Calculated properties

4H-SiC channel with an a-ZrO1.71N0.19 dielectric; r2SCAN meta-GGA (remark: a learned potential made the glass); gate insulator density ρ_ins: 5.186 g/cc; electronic contribution to the insulator's dielectric constant: 4.748
monolayer MoS2 channel with an a-Zr0.6Al0.4O1.8 dielectric; r2SCAN meta-GGA (remark: a learned potential made the glass; this method failed its lab check); gate insulator density ρ_ins: 4.509 g/cc; electronic contribution to the insulator's dielectric constant: 3.832
GaN channel with an a-Ge0.6Ti0.4O2 dielectric; r2SCAN meta-GGA (remark: a learned potential made the glass); gate insulator density ρ_ins: 3.246 g/cc; electronic contribution to the insulator's dielectric constant: 3.044
Ga2AsP channel with an a-Zr0.9Si0.1O2 dielectric; r2SCAN meta-GGA (remark: a learned potential made the glass; this method failed its lab check); gate insulator density ρ_ins: 4.915 g/cc; electronic contribution to the insulator's dielectric constant: 4.237
GaN channel with an a-Lu0.6Sr0.4O0.79N0.34 dielectric; r2SCAN meta-GGA (remark: a learned potential made the glass); gate insulator density ρ_ins: 7.113 g/cc; electronic contribution to the insulator's dielectric constant: 4.162
4H-SiC channel with an a-La0.8Ga0.2O1.5 dielectric; r2SCAN meta-GGA (remark: a learned potential made the glass); gate insulator density ρ_ins: 5.896 g/cc; electronic contribution to the insulator's dielectric constant: 4.000
amorphous Si0.9Zn0.1O1.9 on 4H-SiC; r2SCAN meta-GGA (remark: a learned potential made the glass); gate insulator density ρ_ins: 2.321 g/cc; electronic contribution to the insulator's dielectric constant: 2.149
InGaP2 channel with an a-Ti0.6Nd0.4O1.8 dielectric; r2SCAN meta-GGA (remark: a learned potential made the glass; this method failed its lab check); gate insulator density ρ_ins: 4.973 g/cc; electronic contribution to the insulator's dielectric constant: 4.408